formula & system & functional & remark & result \\
\hline
Mo 5-atom cluster on α-cristobalite SiO$_2$(101) with 4.9 Cl per square nanometre & most favorable adsorption geometry found, cluster unreacted with the surface & r2SCAN+rVV10 & this method missed its lab check; rests on an intact structure that is metastable against reacting with the surface & E$_b$/n relative to isolated adatoms (positive = attractive) 2.26 eV; energy required to detach a single atom from the cluster onto the bare surface as an isolated adatom 2.74 eV; excess energy per atom relative to the bulk metal 3.49 eV; per-atom atomisation energy of the adsorbed cluster into gas-phase atoms, leaving the clean slab 2.50 eV; fragmentation energy into adsorbed clusters of 3 and 2 atoms 4.53 eV \\
a 3-atom Ru cluster on Ru(0001), with a full layer of H in fcc hollows & lowest form found, including any reaction with the surface & RPBE & the same calculation in r2SCAN+rVV10 missed its lab check; it reacts with the surface, and a lower structure may well be missing & E$_b$/n relative to isolated adatoms (positive = attractive) 1.26 eV; excess energy per atom relative to the bulk metal 1.37 eV; per-atom atomisation energy of the adsorbed cluster into gas-phase atoms, leaving the clean slab 4.61 eV \\
Ir4 cluster adsorbed on graphene & most favorable adsorption geometry found, cluster unreacted with the surface & r2SCAN+rVV10 & this method missed its lab check & E$_b$/n relative to isolated adatoms (positive = attractive) 2.54 eV; energy required to detach a single atom from the cluster onto the bare surface as an isolated adatom 3.58 eV; excess energy per atom relative to the bulk metal 3.87 eV; per-atom atomisation energy of the adsorbed cluster into gas-phase atoms, leaving the clean slab 3.71 eV; fragmentation energy into adsorbed clusters of 2 and 2 atoms 3.77 eV \\
a 6-atom Pt cluster on bare cubic TaN(100), distorted & lowest form found, unreacted with the surface & DFT (PBEsol) & the same calculation in r2SCAN+rVV10 missed its lab check; a soft, vacancy-free slab, unlike the real crystal & E$_b$/n relative to isolated adatoms (positive = attractive) 0.82 eV; energy required to detach a single atom from the cluster onto the bare surface as an isolated adatom 1.43 eV; excess energy per atom relative to the bulk metal 0.44 eV; fragmentation energy into adsorbed clusters of 3 and 3 atoms 1.65 eV \\
W_4/α-Al$_2$O$_3$(0001) (clean surface) & most favorable adsorption geometry found, cluster unreacted with the surface & rev-vdW-DF2 & the same calculation in r2SCAN+rVV10 missed its lab check & E$_b$/n relative to isolated adatoms (positive = attractive) 3.12 eV; energy required to detach a single atom from the cluster onto the bare surface as an isolated adatom 4.47 eV; excess energy per atom relative to the bulk metal 3.09 eV; per-atom atomisation energy of the adsorbed cluster into gas-phase atoms, leaving the clean slab 5.64 eV; fragmentation energy into adsorbed clusters of 2 and 2 atoms 5.55 eV \\
a 5-atom W cluster on TiN(111), with a full layer of O in the places of the next N & lowest form found, unreacted with the surface & DFT (PBEsol) & the same calculation in r2SCAN+rVV10 missed its lab check; an idealized termination & E$_b$/n relative to isolated adatoms (positive = attractive) 0.96 eV; energy required to detach a single atom from the cluster onto the bare surface as an isolated adatom 1.91 eV; excess energy per atom relative to the bulk metal 3.14 eV; per-atom atomisation energy of the adsorbed cluster into gas-phase atoms, leaving the clean slab 6.00 eV \\
Ir cluster with 6 atoms on a free-standing MoS$_2$ single layer containing V_S at one in 16 top S sites & most favorable adsorption geometry found, cluster unreacted with the surface & HSE06+D3(BJ)//r2SCAN+rVV10 & the same calculation in r2SCAN+rVV10 missed its lab check; each separated part has a vacancy of its own & E$_b$/n relative to isolated adatoms (positive = attractive) -0.54 eV; fragmentation energy into adsorbed clusters of 4 and 2 atoms -0.77 eV \\
cluster of 4 Ir atoms on Si(111) with each top Si atom bonded to one CH$_3$ & most favorable adsorption geometry found, cluster unreacted with the surface & r2SCAN+rVV10 & this method missed its lab check; may include a change of the surface itself; an atom lies within the surface; includes the cost of raising sunken adatoms to the surface; rests on an intact structure that is metastable against reacting with the surface & E$_b$/n relative to isolated adatoms (positive = attractive) -0.05 eV; energy required to detach a single atom from the cluster onto the bare surface as an isolated adatom 1.34 eV \\
a 5-atom Cu cluster on W(110), with half a layer of O in threefold hollows (2×1) & lowest form found, unreacted with the surface & RPBE & the same calculation in r2SCAN+rVV10 missed its lab check; a larger cell may hold a lower, longer shape; rests on an intact structure that is metastable against reacting with the surface & E$_b$/n relative to isolated adatoms (positive = attractive) 0.06 eV; excess energy per atom relative to the bulk metal 0.66 eV; per-atom atomisation energy of the adsorbed cluster into gas-phase atoms, leaving the clean slab 2.38 eV; fragmentation energy into adsorbed clusters of 3 and 2 atoms -0.51 eV \\
cluster of 3 Co atoms on Ti(0001) & most favorable adsorption geometry found, cluster unreacted with the surface & RPBE & the same calculation in r2SCAN+rVV10 missed its lab check; the slab's magnetism may be an artefact; its magnetic state differs between methods & E$_b$/n relative to isolated adatoms (positive = attractive) 0.04 eV; energy required to detach a single atom from the cluster onto the bare surface as an isolated adatom 0.11 eV; excess energy per atom relative to the bulk metal -0.02 eV; per-atom atomisation energy of the adsorbed cluster into gas-phase atoms, leaving the clean slab 4.37 eV \\
cluster of 4 Mo atoms on Ta(110) & most favorable adsorption geometry found, cluster unreacted with the surface & r2SCAN+rVV10 & this method missed its lab check & E$_b$/n relative to isolated adatoms (positive = attractive) 0.49 eV; energy required to detach a single atom from the cluster onto the bare surface as an isolated adatom 0.86 eV; excess energy per atom relative to the bulk metal 0.65 eV; per-atom atomisation energy of the adsorbed cluster into gas-phase atoms, leaving the clean slab 5.34 eV; fragmentation energy into adsorbed clusters of 2 and 2 atoms 1.03 eV \\
Mo_4 on clean AlN(10$\bar{1}$0) & most favorable adsorption geometry found, cluster unreacted with the surface & r2SCAN+rVV10 & this method missed its lab check; the flat form isn't level & E$_b$/n relative to isolated adatoms (positive = attractive) 1.55 eV; energy required to detach a single atom from the cluster onto the bare surface as an isolated adatom 2.12 eV; excess energy per atom relative to the bulk metal 2.25 eV; per-atom atomisation energy of the adsorbed cluster into gas-phase atoms, leaving the clean slab 3.74 eV; fragmentation energy into adsorbed clusters of 2 and 2 atoms 1.65 eV \\
6-atom Sb nanocluster on ML h-BN & most favorable adsorption geometry found, cluster unreacted with the surface & rev-vdW-DF2 & the same calculation in r2SCAN+rVV10 missed its lab check & E$_b$/n relative to isolated adatoms (positive = attractive) 2.31 eV; energy required to detach a single atom from the cluster onto the bare surface as an isolated adatom 2.83 eV; per-atom atomisation energy of the adsorbed cluster into gas-phase atoms, leaving the clean slab 2.48 eV; fragmentation energy into adsorbed clusters of 4 and 2 atoms 1.13 eV; fragmentation energy into adsorbed clusters of 3 and 3 atoms 2.63 eV \\
cluster of 5 Au atoms on a WS$_2$ monolayer & most favorable adsorption geometry found, cluster unreacted with the surface & r2SCAN+rVV10 & this method missed its lab check & E$_b$/n relative to isolated adatoms (positive = attractive) 1.34 eV; energy required to detach a single atom from the cluster onto the bare surface as an isolated adatom 1.41 eV; excess energy per atom relative to the bulk metal 1.51 eV; per-atom atomisation energy of the adsorbed cluster into gas-phase atoms, leaving the clean slab 2.31 eV; fragmentation energy into adsorbed clusters of 3 and 2 atoms 1.52 eV \\
a 5-atom W cluster on Cu(100) & lowest form found, unreacted with the surface & r2SCAN+rVV10 & this method missed its lab check; rests on an intact structure that is metastable against reacting with the surface & E$_b$/n relative to isolated adatoms (positive = attractive) 2.41 eV; energy required to detach a single atom from the cluster onto the bare surface as an isolated adatom 2.62 eV; excess energy per atom relative to the bulk metal 2.41 eV; per-atom atomisation energy of the adsorbed cluster into gas-phase atoms, leaving the clean slab 5.94 eV; fragmentation energy into adsorbed clusters of 3 and 2 atoms 3.03 eV \\